According to r2SCAN+rVV10, alpha-MoTe₂ ((0001) plane strained biaxially by -3%) has a strain normal to the (0001) plane of 1.619 %. At the r²SCAN level, Ga3B2P3Sb2 (R3m) (+0.5% biaxial strain in the (0001) plane) shows a strain normal to the (0001) plane of -0.175 %.